DFT results

crystal, space group, system, measured, functional, remark, result
trigonal Sn2Sr6O, "P-3m1, No. 164", -, -, SevenNet-l3i5 (machine-learned potential), -, stiffness matrix element C44 1.61 GPa; VRH Poisson's ratio 0.384; isotropic aggregate V_P 2.644 km/s; polycrystalline shear wave velocity 1.149 km/s; Debye temperature (elastic) 121.3 K
WRu2Ga, P4/mmm, "(110) surface, 4.2 Å film", -, DFT (LDA), -, workfunction 5.11 eV
trigonal Ti6Ge2Si, "P31m, No. 157", -, -, HISS, -, N(E) within ~0.4 eV of E_F 0.433 states/eV per atom
TiSi, Cmmm, "(100) surface, 9.0 Å film", -, r2SCAN+rVV10, -, N(E) within ~0.2 eV of E_F 0.730 states/eV per atom
CdC2O4, P21/c, "P substituting for C, 1 in 8", -, DFT-HSE06, -, calculated widest gap in the density of states around E_F 2.702 eV; calculated gap between the highest occupied and lowest unoccupied levels 2.169 eV; net spin magnetic moment per cell 1 μ_B; largest on-site spin moment 0.162 μ_B
MgY2Au, P4/mmm, "(110) surface, 5.2 Å film", -, mBEEF, doubtful: it includes the strain energy of another functional's geometry, surface energy σ 1.04 J/m²
V6MoSi, Pm-3, -, -, DFT-r2SCAN, -, N(E) within ~0.4 eV of E_F 0.884 states/eV per atom
rutile germania, "P42/mnm, No. 136", "Ru_Ge center, 1 in every 8 substituted", -, DFT-r2SCAN, -, net spin magnetic moment per cell 2 μ_B
rhombohedral PdBaGe2(11-20) surface, "R-3m, No. 166", 12.8 Å thick, -, DFT (LDA), -, calculated band gap 0.00 eV
cubic SnNiPdTi(110) surface, "F-43m, No. 216", 4.4 Å thick, -, r2SCAN+rVV10, -, calculated band gap 0.00 eV
monoclinic Pt4Ta4SiGe3, "Cm, No. 8", -, -, MACE-MPA-0 (machine-learned potential), -, Hill-averaged shear modulus G_H 50.53 GPa; polycrystalline Young's modulus (Hill) 136.6 GPa; frequency of the highest optical mode at Γ in the computed cell 319.8 cm-1; mixing energy relative to TaPtGe and TaPtSi in the P21/m structure 6.256 meV per atom; VRH Poisson's ratio 0.352; isotropic aggregate V_P 3.881 km/s
trigonal Zn3AuPt2Y3, "P31m, No. 157", "Mn_Pt center, 1 in every 6 substituted", -, r2SCAN+rVV10, -, N(E) within ~0.4 eV of E_F 0.634 states/eV per atom; spin polarisation of the electronic states near the Fermi level -2.71 %; net spin magnetic moment per cell 3.096 μ_B; largest on-site spin moment 3.911 μ_B
Co2NiAl3, P3m1, "(11-20) surface, 6.7 Å film", -, DFT-HSE06, -, calculated band gap 0.00 eV
rhombohedral AlZnSrBa(11-20) surface, "R3m, No. 160", 4.5 Å thick, -, DFT-PBEsol, -, N(E) within ~0.2 eV of E_F 1.102 states/eV per atom
hexagonal CuZr5Sb3, "P63/mcm, No. 193", "Fe_Cu center, 1 in every 4 substituted", -, DFT-r2SCAN, -, a 8.611 Å; cell parameter along the c axis 5.832 Å; average distance from the dopant site to its 8 nearest neighbors 2.634 Å; volume change per atom 0.152 %
trigonal PtRhRu3, "P3m1, No. 156", -, -, DFT-PBEsol, -, N(E) within ~0.4 eV of E_F 1.067 states/eV per atom
hexagonal NiCaSi2(11-20) surface, "P63/mmc, No. 194", 9.6 Å thick, -, HISS, -, workfunction 4.09 eV
Sr3Pt4Ga7, P-1, -, -, DFT-r2SCAN, -, N(E) within ~0.4 eV of E_F 0.397 states/eV per atom
monoclinic V2Nb2C3, "C2/m, No. 12", -, -, TASK, -, N(E) within ~0.4 eV of E_F 0.465 states/eV per atom
rhombohedral barium stannate(11-20) surface, "R-3, No. 148", 8.5 Å thick, -, rigid-ion Morse (force field), -, surface energy σ 1.18 J/m²
triclinic InCsBr3(010) surface, "P-1, No. 2", 7.5 Å thick, -, DFT-r2SCAN, -, calculated minimum direct energy gap 3.281 eV
monoclinic Hg2Cd2MgTe5, "Cm, No. 8", "Sb_Cd center (site 2 of 2), 1 in every 6 substituted", -, mTASK, "doubtful: the moment doesn't fit the electron count, so bands are partly filled on this k-mesh", calculated widest gap in the density of states around E_F 0.730 eV; calculated gap between the highest occupied and lowest unoccupied levels 0.000 eV
tetragonal MnZrGe2, "P4/nmm, No. 129", "Zn_Mn center, 1 in every 8 substituted", -, DFT-HSE06, -, N(E) within ~0.4 eV of E_F 0.293 states/eV per atom; spin polarisation of the electronic states near the Fermi level -7.04 %; net spin magnetic moment per cell 28.22 μ_B; largest on-site spin moment 4.174 μ_B
rhombohedral ordered InSe0.75S0.25, "R3m, No. 160", "Sn_In center (site 1 of 4), 1 in every 16 substituted", -, PET-OMat-S+D3(BJ) (machine-learned potential), -, substitution energy 0.66 eV
La2Ir4ZnGe3, P-4m2, "Hg substituting for Zn, 1 in 4", -, DFT-HSE06, -, substitution energy 1.29 eV
YCuIn, P31m, "Au substituting for Cu (next to 3 In and 6 Y), 1 in 9", -, DFT-PBEsol, -, substitution energy -1.15 eV
CrAlF6, R-3, "neutral Al vacancy, 32-atom cell, from the pure elements", -, r2SCAN+rVV10, -, defect formation energy 12.94 eV
tetragonal Al3Zr5(101) surface, "I4/mcm, No. 140", 9.6 Å thick, -, DFT-HSE06, -, N(E) within ~0.2 eV of E_F 0.812 states/eV per atom
tetragonal AlFe2Mn, "I4/mmm, No. 139", "Bi_Mn center, 1 in every 8 substituted", -, DFT-r2SCAN, "doubtful: the moment doesn't fit the electron count, so bands are partly filled on this k-mesh", calculated gap between the highest occupied and lowest unoccupied levels 0.000 eV
rhombohedral VHfCr2N4(11-20) surface, "R3m, No. 160", 6.0 Å thick, -, DFT-r2SCAN, doubtful, surface energy σ 2.29 J/m²
galena (PbS), Fm-3m, -, band gap = 0.4 eV (bulk), DFT-HSE06, -, calculated widest gap in the density of states around E_F 0.761 eV; calculated gap between the highest occupied and lowest unoccupied levels 0.761 eV
SrAgCu2, R3m, -, -, DFT-PBEsol, -, N(E) within ~0.2 eV of E_F 0.390 states/eV per atom; average electron speed at the Fermi level 6.776 10⁵ m/s